According to HSE06, the (110) AcO6OsRb2 surface in No. 225 (t_film = 9.2 Å) (remark: doubtful: it includes the strain energy of another functional's geometry) has a surface energy of 0.7 J/m².
According to LDA, the (010) Au3Sb2 surface in No. 72 (t_film = 22.7 Å) (remark: doubtful: it includes the strain energy of another functional's geometry) has a surface energy of 0.8 J/m².
According to MS1, the (010) Hg2SeTe2Zn surface in No. 8 (t_film = 6.6 Å) (remark: doubtful: it includes the strain energy of another functional's geometry) has a surface energy of 0.2 J/m².
According to LDA, the (010) AsNiTi2 surface in No. 11 (t_film = 7.1 Å) (remark: doubtful: it includes the strain energy of another functional's geometry) has a surface energy of 2.2 J/m².